ωB97M-V//ωB97X-D3(BJ) run on the gas-phase dissociation SbO2Cl⁺ → SbO2 + Cl⁺ (remark: not checked against measurements) finished: fragmentation energy at 0 K = 4.52 eV
r²SCAN run on amorphous InGaZnO4 quenched at 270 K/ps, O atom (bonded to 3 Ga; 3.95 Å from the defect) at interstitial H (charge -1; as H on metal; nearest metals Ga at 1.6 Å, Zn at 3.0 Å, In at 3.0 Å, Zn at 3.1 Å and Ga at 3.2 Å) (remark: not checked against measurements; a learned potential made the glass; usually not the lowest form at this charge; includes a lasting rearrangement of the glass; without the cell's charged background, about 0.2 eV higher per unit of positive charge; with the core hole its sign may differ) finished: initial-state O 1s core-level shift (CLS) from the mean O binding energy in the defect-free film = -0.10 eV, O 1s BE shift (initial state only, same atom, defective minus pristine) = -0.08 eV
ωB97M-V//ωB97X-D3(BJ) run on gaseous B(NMe2), name: (dimethylamido)boron finished: B 2s contribution to the orbital from which the electron is removed in vertical ionisation = 56 %, B 2p contribution to the orbital from which the electron is removed in vertical ionisation = 31 %, root-mean-square orbital radius r_rms of the electron removed by vertical ionization = 1.3 Å
RPBE on r²SCAN+rVV10 geometries run on single Y adatom on a free-standing pristine 1H-MoTe2 monolayer (remark: not checked against measurements; a trap on the path costs more to leave; assumes that the spin changes freely) finished: barrier to cross the sheet from its landing position = 1.19 eV